1. tungsten silicide (space group I4/mmm), phosphorus in an interstitial position (Pᵢ), lowest-energy site, P coordinated by 4 Si and 3 W, host Si pushed off lattice sites: r2SCAN P Bader charge -1.50 e, phosphorus atomic volume V from Bader partitioning 14.8 Å3
2. 4H-SiC (space group P63mc), P on Si's site next to Sc on Si's site, 4H polytype, charge 0, on the Si site with 4 C at 1.88 to 1.89 Å, atom: P with 4 C at 1.75 to 1.83 Å, part of the defect: r2SCAN ground-state partial charge on phosphorus from Bader analysis 2.41 e
3. germanium (space group Fd-3m), (111) cleavage with P replacing Ge atoms at the fracture plane, Γ_P = 1.79 nm⁻² (1 per 4 primitive 2D cells), cell charge q = 0, cleavage between atomic planes spaced by 2.46 Å, pre-cleavage state with P in the host: r2SCAN P Bader charge -0.58 e, minimum P-Ge distance 2.412 Å
4. elemental silicon (space group Fd-3m), (111) cleavage with P replacing Si atoms at the fracture plane, phosphorus sheet concentration 7.8/nm², equivalent to 1 in each primitive planar cell, neutral supercell, to be split at an interlayer distance of 2.36 Å, P in the still intact crystal: r2SCAN P Bader charge -1.50 e, minimum P-Si distance 2.269 Å